Calculations on antimony replacing phosphorus (6-fold site) in SrHfP2 (space group #160) (1 in 14) with HSE yield a substitution energy of 1.45 eV.
Calculations on Pb substituting for Cd in CdSe (space group Fm-3m) (1 in 16) with GGA-PBEsol yield a substitution energy of -0.26 eV.
With MACE-MPA-0 (machine-learned potential), we obtain for phosphorus replacing selenium in Ga2Se2Te (space group #109) (1 in 12) a substitution energy of 1.24 eV.
With GGA-PBEsol, we obtain for Pb substituting for Al (4-fold site) in CaPtAl4 (space group P21/m) (1 in 16) a substitution energy of 1.38 eV.
With PET-OMat-S (machine-learned potential), we obtain for zirconium replacing hafnium in Ba2HfSe4 (space group #11) (1 in 4) a substitution energy of 0.02 eV.
With rev-vdW-DF2, we obtain for In substituting for Bi in Ti6ZnBi (space group Pm-3) (1 in 4) (remark: doubtful: it includes the strain energy of another functional's geometry) a substitution energy of -0.46 eV.
With rVV10, we obtain for tellurium replacing sulfur (site 2 of 3) in In2S3 (space group #1) (1 in 21) a substitution energy of 1.07 eV.
Calculations on Ni substituting for Sb (next to 3 Se and 3 Te) in Sb2Se2Te (space group R3m) (1 in 14) with r²SCAN (remark: doubtful: it includes the strain energy of another functional's geometry) yield a substitution energy of 0.59 eV.
With HSE, we obtain for aluminum replacing gallium in CdGaSbTe (space group #160) (1 in 7) (remark: doubtful: it includes the strain energy of another functional's geometry) a substitution energy of -0.15 eV.
With MACE-MPA-0 (machine-learned potential), we obtain for Al substituting for B in Pt3B (space group P6322) (1 in 6) a substitution energy of 0.26 eV.
Calculations on As substituting for S in LiLuS2 (space group R-3m) (1 in 14) with HSE (remark: doubtful: it includes the strain energy of another functional's geometry) yield a substitution energy of 3.40 eV.
Calculations on Mn substituting for Cu in Co9AgCu2 (space group C2/m) (1 in 8) with r²SCAN+rVV10 (remark: doubtful: it includes the strain energy of another functional's geometry) yield a substitution energy of -0.42 eV.
With PET-OMat-S (machine-learned potential), we obtain for mercury replacing aluminum (site 1 of 3) in WAl5 (space group #182) (1 in 30) a substitution energy of 1.87 eV.
With PET-OMat-S (machine-learned potential), we obtain for hafnium replacing titanium in TiZn (space group #123) (1 in 16) a substitution energy of 0.19 eV.
With r²SCAN, we obtain for Ir substituting for Co in ScRu2CoGa4 (space group R-3m) (1 in 4) a substitution energy of -0.65 eV.
With HSE, we obtain for germanium replacing silicon in Sc3SiC (space group #221) (1 in 8) a substitution energy of -0.34 eV.